First-principles data

According to mBEEF, Zr2Ag3 (P4/nmm, tetragonal) (+2% biaxial strain in (100), no Poisson relaxation) has a D(E) averaged from about 0.2 eV below to about 0.2 eV above E_F of 0.600 states/eV per atom. At the r2SCAN+SOC level, Zr2WGe2Si4 (C222, orthorhombic) (cell parameters taken from Ta2WGe2Si4) shows a D(E) averaged from about 0.2 eV below to about 0.2 eV above E_F of 0.213 states/eV per atom. According to AM05, Hf4CN3 (Pmmm, orthorhombic) has a D(E) averaged from about 0.2 eV below to about 0.2 eV above E_F of 0.280 states/eV per atom. At the DFT (PBEsol) level, YZnAs (P-6m2, hexagonal) shows a D(E) averaged from about 0.2 eV below to about 0.2 eV above E_F of 0.159 states/eV per atom, an average v_F of 4.877 10⁵ m/s, a G_H of 40.88 GPa, a Hill-averaged Young's modulus of 105.4 GPa, an elastic stiffness constant C11 of 133.8 GPa and an elastic stiffness constant C12 of 82.34 GPa.